Calculated properties

| compound | system | method | spin population on W |
|---|---|---|---|
| aqueous [WO(H3SiO4)(OH)2(H2O)2] | distorted octahedral, doublet, ligand bound by 1 O, protonated at O ×3; ligand, in any protonation state: silicate | ωB97M-V/SMD//B3LYP-D4 with no outer waters | 0.95 |